Computed values

Compound & Symmetry & Theory & Absorption of a small sphere in water (400 to 700 nm) [μm²/μm³] & Absorption of a small sphere in water (700 to 1350 nm) [μm²/μm³] \\
\hline
Zr$_{6}$NbRh$_{5}$ & Immm & r2SCAN & 15 & 4.0 \\
ScCu2Ge2 & P4/nmm & r2SCAN & 14 & 4.0 \\
Pd$_{6}$CuAl & P4/mmm & r2SCAN & 19 & 4.3 \\
ZrZn$_{11}$Ga & C2/m & r2SCAN & 6.9 & 3.6 \\
Ca$_{2}$Pt$_{3}$AgZn$_{4}$ & P$\bar{4}$m2 & r2SCAN & 23 & 4.8 \\
MnRhGe & P$\bar{6}$2m & r2SCAN & 13 & 5.0 \\
SrPd4Sn4 & I4/m & r2SCAN & 16 & 3.0 \\
LaRh$_{3}$PtB & P6/mmm & r2SCAN & 14 & 4.7 \\
PdAu$_{2}$ & C2/m & r2SCAN & 20 & 5.5 \\
TmRh2Si2 & I4/mmm & r2SCAN & 22 & 4.8 \\
Sc$_{5}$Pt$_{4}$Si$_{6}$ & Immm & r2SCAN & 11 & 4.5 \\
SrScB$_{12}$ & P4/mmm & r2SCAN & 11 & 10 \\
BaNi2Cu & R3m & r2SCAN & 18 & 5.2 \\
Ni$_{5}$PtZn$_{2}$ & Cmmm & r2SCAN & 18 & 3.8 \\
ordered HgTe$_{0.5}$Se$_{0.5}$ & R3m & r2SCAN+rVV10 & 13 & 2.7 \\
Y$_{4}$Ga$_{5}$Si$_{2}$ & P2/m & r2SCAN & 14 & 6.6 \\
Zr$_{2}$Co$_{2}$Ir$_{2}$ZnIn & P$\bar{4}$m2 & r2SCAN & 11 & 5.9 \\
FeSi-type ReSi & - & r2SCAN & 9.9 & 7.7 \\
SrCu$_{2}$Si & Cmcm & r2SCAN & 26 & 8.7 \\
Sc$_{4}$MgAgAl$_{2}$ & R$\bar{3}$m & r2SCAN & 20 & 4.8 \\
Li3CmBi2 & P-3m1 & r2SCAN & 10 & 2.6 \\
Ti$_{2}$NiCu & P4/mmm & r2SCAN & 15 & 7.6 \\
TiMo$_{2}$Se$_{4}$S$_{2}$ & P3m1 & r2SCAN+rVV10 & 6.1 & 1.3 \\
Pd8PTe2 & C2/m & r2SCAN & 18 & 6.4 \\
CuS2 & Pa-3 & r2SCAN+rVV10 & 11 & 25 \\
Sr$_{4}$GaSn$_{3}$ & Pmm2 & r2SCAN & 13 & 5.3 \\
Ca$_{2}$SnP & Cmcm & r2SCAN+rVV10 & 20 & 9.0 \\
Ca$_{2}$Au$_{5}$Ga$_{3}$ & P$\bar{4}$m2 & r2SCAN & 23 & 4.7 \\
BaIrGe$_{2}$ & Cmcm & r2SCAN & 22 & 7.2 \\
Nb$_{2}$Ni$_{9}$Zn & P4/mmm & r2SCAN & 8.4 & 2.3 \\
LiCu$_{2}$Sn & P6$_{3}$/mmc & r2SCAN & 14 & 11 \\
SrLaGa$_{2}$ & P2$_{1}$/m & r2SCAN & 20 & 6.5 \\